Computed values

compound & case & theory & remark & minimum E_seg with respect to an equivalent bulk NiAl site (negative if bound) [eV] \\
\hline
P occupying Ni sites at a symmetric tilt boundary in CsCl-type NiAl (Σ = 5, boundary plane (210), tilt axis [001]) & 1.36 solutes per nm² of boundary & r2SCAN meta-GGA & not checked against measurements & -1.49 \\